With ωB97M-V/C-PCM//B3LYP-D4, we obtain for the aqueous cleavage of the Ga-As bond of Ga(OH)2(H2O)-AsH2 (a cluster model of GaAs) by OH⁻ (no further explicit waters, etchant at 1 mol/L, hydrolysis) (remark: this method missed its lab check; the metal has fewer neighbors than in many solids, so may react far more easily than its film; the metal may hold too few waters; with so few waters the barrier may be far off; ωB97M-V's barriers on metals are below measured ones) a decadic logarithm of the Eyring–Polanyi rate per bond in s⁻¹ at 25 °C with etchant at 1 mol dm⁻³ of -3.2. With LC-ωPBE-D3(BJ)/SMD//B3LYP-D4, we obtain for the Si–N bond-breaking reaction of Si(NHSiH₃)₂(NH₂)-NHSiH₃ (a cluster representing silicon nitride) with F⁻ and NH₄⁺ in water (associative reaction path, 1 M etchant as a preformed complex, 3 added explicit waters) (remark: this method missed its lab check; the change with temperature is unreliable; probably overstates the barrier, as another protonated group would leave first; ωB97M-V's Si-N barriers are far below those from measured etch rates) a log10(k_Eyring/s⁻¹) per bond at 80 °C with 1 mol/L pre-associated etchant of 3.9. Calculations on aqueous V-O scission with HF as the etching species (VO(OH)₂-OVO(OH)₂ cluster for V₂O₅) (3 extra explicit H2O, [etchant] = 1 M, incoming ligand coordinates to the metal first) with PBE0-D3(BJ)/SMD//B3LYP-D4 (remark: this method missed its lab check; the metal has fewer neighbors than in many solids, so may react far more easily than its film; the metal may hold too few waters; ωB97M-V's barriers on metals are below measured ones; forms with a further bridge, which can be much lower, were left out) yield a decadic logarithm of the Eyring–Polanyi rate per bond in s⁻¹ at 25 °C with etchant at 1 mol dm⁻³ of 2.7. With r²SCAN-D4/SMD//B3LYP-D4, we obtain for the aqueous cleavage of the Si-C bond of SiF₃-CH₂NH₂ (a cluster model of a low-k film, as made or after a plasma) by HF₂⁻ (extra explicit waters: 3, etchant: 1 M, mechanism: associative) (remark: this method missed its lab check; the change with temperature is unreliable) a decadic logarithm of the Eyring–Polanyi rate per bond in s⁻¹ at 80 °C with etchant at 1 mol dm⁻³ of -3.2. With ωB97M-V/C-PCM//B3LYP-D4, we obtain for aqueous Si–N hydrolysis of the Si(OH)₃-NHSi(NH₂)₃ cluster model of SiN_x with water as the attacking species (associative route in pure H₂O, 3 explicit waters in addition to the reactants) (remark: this method missed its lab check; the change with temperature is unreliable; ωB97M-V's Si-N barriers are far below those from measured etch rates) a log10 k (Eyring, per bond, k in s⁻¹, 80 °C, pure water) of -1.0 and a log10 k (Eyring, per bond, k in s⁻¹, 160 °C, pure water) of -0.1. With LC-ωPBE-D3(BJ)/SMD//B3LYP-D4, we obtain for the aqueous oxidation of the Si-Si bond of SiH2-SiH2 in the ring SiH2(SiH2)5 (a cluster model of amorphous silicon) by H2O2 (microsolvated by 3 additional H2O, c(etchant) = 1 mol/L, oxidation in multiple steps) (remark: this method missed its lab check; the change with temperature is unreliable) a decadic logarithm of the Eyring–Polanyi rate per bond in s⁻¹ at 80 °C with etchant at 1 mol dm⁻³ of -10.9. Calculations on the cleavage of the Si–C bond in Si(OH)F₂-CH₂SiH₃ (model cluster for SiC or SiCO) by aqueous NH₂O⁻ (extra explicit waters: 3, etchant: 1 M, mechanism: associative) with r²SCAN-D4/SMD//B3LYP-D4 (remark: this method missed its lab check; the change with temperature is unreliable) yield a decadic logarithm of the Eyring–Polanyi rate per bond in s⁻¹ at 80 °C with etchant at 1 mol dm⁻³ of -2.7. Calculations on the aqueous etch step in which HF breaks the Si-O bond of the Al-silicate cluster Si(OH)₃-OAl(OH)₂(H₂O) (extra explicit waters: 3, etchant: 1 M, mechanism: associative) with PBE0-D3(BJ)/SMD//B3LYP-D4 (remark: this method missed its lab check; the change with temperature is unreliable; the metal has fewer neighbors than in many solids, so may react far more easily than its film; the metal may hold too few waters; forms with a further bridge, which can be much lower, were left out) yield a decadic logarithm of the Eyring–Polanyi rate per bond in s⁻¹ at 80 °C with etchant at 1 mol dm⁻³ of 4.4. With PBE0-D3(BJ)/SMD//B3LYP-D4, we obtain for the aqueous oxidation of the Si-Sb bond of Si(OH)3-SbH2 (a cluster model of antimony-doped silicon) by peracetic acid (oxidation by a one-step mechanism, 1 mol dm⁻³ etchant, 3 explicit water molecules added) (remark: this method missed its lab check; the change with temperature is unreliable) a decadic logarithm of the Eyring–Polanyi rate per bond in s⁻¹ at 80 °C with etchant at 1 mol dm⁻³ of 0.7. Calculations on Hf–N bond scission by HF(aq) in the Hf(OH)₃-NHHf(OH)₃ cluster model of an oxidized Hf nitride surface (3 extra explicit H2O, [etchant] = 1 M, incoming ligand coordinates to the metal first) with ωB97M-V/C-PCM//B3LYP-D4 (remark: this method missed its lab check; the change with temperature is unreliable; the metal has fewer neighbors than in many solids, so may react far more easily than its film; the metal may hold too few waters; ωB97M-V's barriers on metals are below measured ones; forms with a further bridge, which can be much lower, were left out) yield a decadic logarithm of the Eyring–Polanyi rate per bond in s⁻¹ at 80 °C with etchant at 1 mol dm⁻³ of 0.5. With ωB97M-V/C-PCM//B3LYP-D4, we obtain for the breaking of the germanium–germanium bond in Ge(GeH₃)₂(OH)-GeH₃ (a molecular model of germanium) by the OH⁻ anion with the N(CH₃)₄⁺ cation in water (3 additional explicit water molecules, 1 M preassociated etchant, direct pathway without adduct formation) (remark: this method missed its lab check; the change with temperature is unreliable; ωB97M-V's barriers for Ge and SiGe are far above those from measured etch rates) a log10(k_Eyring/s⁻¹) per bond at 80 °C with 1 mol/L pre-associated etchant of 0.0. Calculations on the aqueous cleavage of the Si-O bond of Si(CH3)(OH)2-OSiH3 (a cluster model of a low-k organosilicate) by HF2⁻ (no further explicit waters, etchant at 1 mol/L, associative path) with PBE0-D3(BJ)/SMD//B3LYP-D4 (remark: this method missed its lab check; the change with temperature is unreliable; with so few waters the barrier may be far off) yield a decadic logarithm of the Eyring–Polanyi rate per bond in s⁻¹ at 80 °C with etchant at 1 mol dm⁻³ of 5.0. With LC-ωPBE-D3(BJ)/SMD//B3LYP-D4, we obtain for the aqueous cleavage of the Sn-O bond of Sn(CH3)(OH)2-OSn(OH)2CH3 (a cluster model of a tin-oxo resist) by H2O2 (keeping its O-O bond) (3 extra explicit H2O, [etchant] = 1 M, incoming ligand coordinates to the metal first) (remark: this method missed its lab check; the change with temperature is unreliable; the metal has fewer neighbors than in many solids, so may react far more easily than its film; the metal may hold too few waters; ωB97M-V's barriers on metals are below measured ones; forms with a further bridge, which can be much lower, were left out) a decadic logarithm of the Eyring–Polanyi rate per bond in s⁻¹ at 80 °C with etchant at 1 mol dm⁻³ of 10.5. Calculations on Si-Ge bond breaking by F⁻(aq) in SiGe modeled as a Si(GeH₃)(OH)₂-GeH₃ cluster (A-type (associative) path, +1 explicit H2O, 1 M etchant) with r²SCAN-D4/SMD//B3LYP-D4 (remark: this method missed its lab check; the change with temperature is unreliable; with so few waters the barrier may be far off; ωB97M-V's barriers for Ge and SiGe are far above those from measured etch rates) yield a decadic logarithm of the Eyring–Polanyi rate per bond in s⁻¹ at 80 °C with etchant at 1 mol dm⁻³ of 8.7. Calculations on the scission of the Si-N bond of Si(OH)₃-NHSi(NH₂)₃ (a Si3N4 model cluster) by OH⁻ in aqueous solution (extra explicit waters: 3, etchant: 1 M, mechanism: associative) with ωB97M-V/C-PCM//B3LYP-D4 (remark: this method missed its lab check; the change with temperature is unreliable; ωB97M-V's Si-N barriers are far below those from measured etch rates) yield a decadic logarithm of the Eyring–Polanyi rate per bond in s⁻¹ at 80 °C with etchant at 1 mol dm⁻³ of 2.8. Calculations on Ti-O bond scission by aqueous HF₂⁻ in TiF₃-OSi(OH)₃ (a model cluster for Ti silicate) (3 extra explicit H2O, [etchant] = 1 M, incoming ligand coordinates to the metal first) with ωB97M-V/C-PCM//B3LYP-D4 (remark: this method missed its lab check; the change with temperature is unreliable; the metal has fewer neighbors than in many solids, so may react far more easily than its film; the metal may hold too few waters; ωB97M-V's barriers on metals are below measured ones; forms with a further bridge, which can be much lower, were left out) yield a decadic logarithm of the Eyring–Polanyi rate per bond in s⁻¹ at 80 °C with etchant at 1 mol dm⁻³ of 6.7. With ωB97M-V/C-PCM//B3LYP-D4, we obtain for H₃O⁺-assisted hydrolysis of the Ti–N bond of TiF₃-NH₂ (a model cluster for the oxidized titanium nitride surface) in water (hydrolysis in 1 M etchant with 3 extra explicit solvent waters) (remark: this method missed its lab check; the change with temperature is unreliable; the metal has fewer neighbors than in many solids, so may react far more easily than its film; the metal may hold too few waters; ωB97M-V's barriers on metals are below measured ones) a decadic logarithm of the Eyring–Polanyi rate per bond in s⁻¹ at 80 °C with etchant at 1 mol dm⁻³ of 3.0 and a decadic logarithm of the Eyring–Polanyi rate per bond in s⁻¹ at 160 °C with etchant at 1 mol dm⁻³ of 5.0. Calculations on the Si–Si bond-breaking reaction of HF₂⁻ with SiF₃-SiF₃, a cluster model for silicon, in water (extra explicit waters: 3, etchant: 1 M, mechanism: associative) with LC-ωPBE-D3(BJ)/SMD//B3LYP-D4 (remark: this method missed its lab check; the change with temperature is unreliable) yield a decadic logarithm of the Eyring–Polanyi rate per bond in s⁻¹ at 80 °C with etchant at 1 mol dm⁻³ of 4.4. Calculations on the aqueous cleavage of the Hf-O bond of Hf(OH)3-OAl(OH)2(H2O) (a cluster model of doped or mixed HfO2) by water (hydrolysis pathway, in pure water, 3 extra water molecules treated explicitly) with LC-ωPBE-D3(BJ)/SMD//B3LYP-D4 (remark: this method missed its lab check; the change with temperature is unreliable; the metal has fewer neighbors than in many solids, so may react far more easily than its film; the metal may hold too few waters; ωB97M-V's barriers on metals are below measured ones; forms with a further bridge, which can be much lower, were left out) yield a log10 k (Eyring, per bond, k in s⁻¹, 80 °C, pure water) of 3.9 and a log10 k (Eyring, per bond, k in s⁻¹, 160 °C, pure water) of 5.2. With LC-ωPBE-D3(BJ)/SMD//B3LYP-D4, we obtain for the aqueous oxidation of the Ge-Ge bond of GeH3-GeH3 (a cluster model of germanium) by H2O2 with F⁻ (3 extra explicit H2O, preassociated etchant at 1 mol/L, concerted oxidation) (remark: this method missed its lab check; the change with temperature is unreliable; ωB97M-V's barriers for Ge and SiGe are far above those from measured etch rates) a log10(k_Eyring/s⁻¹) per bond at 80 °C with 1 mol/L pre-associated etchant of -16.3. Calculations on the cleavage of the Si–H bond in the silicon cluster model Si(SiH₃)₃–H by HF in aqueous solution (no further explicit waters, etchant at 1 mol/L, direct path with no adduct) with DLPNO-CCSD(T)/CBS//B3LYP-D4 plus ωB97M-V/SMD solvation (remark: this method missed its lab check; the change with temperature is unreliable) yield a decadic logarithm of the Eyring–Polanyi rate per bond in s⁻¹ at 80 °C with etchant at 1 mol dm⁻³ of -16.2. Calculations on Si-Si bond oxidation in an aqueous medium with HO₂⁻ as the oxidant (silicon represented by a SiH(SiH₃)₂-SiH₃ cluster) (microsolvated by 4 additional H2O, c(etchant) = 1 mol/L, oxidation in multiple steps) with PBE0-D3(BJ)/SMD//B3LYP-D4 (remark: this method missed its lab check; the change with temperature is unreliable) yield a decadic logarithm of the Eyring–Polanyi rate per bond in s⁻¹ at 80 °C with etchant at 1 mol dm⁻³ of 4.7. With ωB97M-V/C-PCM//B3LYP-D4, we obtain for Si–N bond cleavage in the silicon nitride cluster model Si(OH)₂F-NHSiH₃ by two HF molecules in aqueous solution (associative reaction path, 1 M etchant as a preformed complex, 3 added explicit waters) (remark: this method missed its lab check; the change with temperature is unreliable; ωB97M-V's Si-N barriers are far below those from measured etch rates) a log10(k_Eyring/s⁻¹) per bond at 80 °C with 1 mol/L pre-associated etchant of 4.6. Calculations on aqueous-phase acidic hydrolysis of the silicon–nitrogen bond by H₃O⁺ in silicon nitride modeled as the SiF₃-NHSi(OH)₃ cluster (extra explicit waters: 3, etchant: 1 M, mechanism: associative) with ωB97M-V/C-PCM//B3LYP-D4 (remark: this method missed its lab check; the change with temperature is unreliable; ωB97M-V's Si-N barriers are far below those from measured etch rates) yield a decadic logarithm of the Eyring–Polanyi rate per bond in s⁻¹ at 80 °C with etchant at 1 mol dm⁻³ of -0.2 and a decadic logarithm of the Eyring–Polanyi rate per bond in s⁻¹ at 160 °C with etchant at 1 mol dm⁻³ of 0.0. Calculations on Ge–Si bond oxidation in GeH₃-SiH₃ (SiGe model cluster) by aqueous ClO⁻ (oxidation by a one-step mechanism, 1 mol dm⁻³ etchant, 3 explicit water molecules added) with ωB97M-V/C-PCM//B3LYP-D4 (remark: this method missed its lab check; the change with temperature is unreliable; only the oxidant's O transfer was searched, and its Cl transfer may be much faster; ωB97M-V's barriers for Ge and SiGe are far above those from measured etch rates) yield a decadic logarithm of the Eyring–Polanyi rate per bond in s⁻¹ at 80 °C with etchant at 1 mol dm⁻³ of 2.7. With r²SCAN-D4/SMD//B3LYP-D4, we obtain for the aqueous Si(OH)₂F-OSiH₃ + HF₂⁻ reaction (Si–O cleavage, SiO₂ cluster model) (A-type (associative) path, +1 explicit H2O, 1 M etchant) (remark: this method missed its lab check; the change with temperature is unreliable; with so few waters the barrier may be far off) a decadic logarithm of the Eyring–Polanyi rate per bond in s⁻¹ at 80 °C with etchant at 1 mol dm⁻³ of 7.6. Calculations on Si–Ge bond oxidation in Si(GeH₃)(OH)₂-GeH₃ (SiGe model cluster) by aqueous HO₂⁻ (no additional explicit water molecules, 1 M etchant, stepwise oxidation) with r²SCAN-D4/SMD//B3LYP-D4 (remark: this method missed its lab check; the change with temperature is unreliable; with so few waters the barrier may be far off; ωB97M-V's barriers for Ge and SiGe are far above those from measured etch rates) yield a decadic logarithm of the Eyring–Polanyi rate per bond in s⁻¹ at 80 °C with etchant at 1 mol dm⁻³ of 7.3. Calculations on the aqueous cleavage of the Si-Br bond of Si(SiH3)3-Br (a cluster model of silicon after a halogen's etch) by OH⁻ (4 further explicit waters, etchant at 1 mol/L, direct path with no adduct) with r²SCAN-D4/SMD//B3LYP-D4 (remark: this method missed its lab check; the change with temperature is unreliable; rough, as its top isn't a saddle) yield a decadic logarithm of the Eyring–Polanyi rate per bond in s⁻¹ at 80 °C with etchant at 1 mol dm⁻³ of 6.7. Calculations on the aqueous-phase reaction of HF and H₃O⁺ with the Si cluster model SiH(OH)₂-SiH₃ that breaks the Si–Si bond (associative reaction path, 1 M etchant as a preformed complex, 3 added explicit waters) with PBE0-D3(BJ)/SMD//B3LYP-D4 (remark: this method missed its lab check; the change with temperature is unreliable) yield a log10(k_Eyring/s⁻¹) per bond at 80 °C with 1 mol/L pre-associated etchant of -3.8. Calculations on Si–O bond scission of Si(CH₃)₂–O by aqueous OH⁻ in cyclic Si(CH₃)₂O(SiH₂O) (cluster model for a low-dielectric-constant organosilicate) (3 more waters included explicitly, 1 mol dm⁻³ etchant, proceeds directly with no adduct) with r²SCAN-D4/SMD//B3LYP-D4 (remark: this method missed its lab check; the change with temperature is unreliable) yield a decadic logarithm of the Eyring–Polanyi rate per bond in s⁻¹ at 80 °C with etchant at 1 mol dm⁻³ of 6.1. Calculations on the aqueous cleavage of the Al-O bond of Al(OH)2(H2O)-OAl(OH)2(H2O) (a cluster model of Al2O3) by HO2⁻ (keeping its O-O bond) (3 further explicit waters, etchant at 1 mol/L, a path on which the metal first binds the new group) with LC-ωPBE-D3(BJ)/SMD//B3LYP-D4 (remark: this method missed its lab check; the change with temperature is unreliable; the metal has fewer neighbors than in many solids, so may react far more easily than its film; the metal may hold too few waters; ωB97M-V's barriers on metals are below measured ones; forms with a further bridge, which can be much lower, were left out) yield a decadic logarithm of the Eyring–Polanyi rate per bond in s⁻¹ at 80 °C with etchant at 1 mol dm⁻³ of 6.3. With PBE0-D3(BJ)/SMD//B3LYP-D4, we obtain for aqueous Ge-O scission with H₃PO₄ as the etching species (Ge(OH)₃-OSiH₃ cluster for SiGe oxide) (extra explicit waters: 4, etchant: 1 M, mechanism: associative) (remark: this method missed its lab check; the change with temperature is unreliable) a decadic logarithm of the Eyring–Polanyi rate per bond in s⁻¹ at 80 °C with etchant at 1 mol dm⁻³ of 4.4 and a decadic logarithm of the Eyring–Polanyi rate per bond in s⁻¹ at 160 °C with etchant at 1 mol dm⁻³ of 3.9.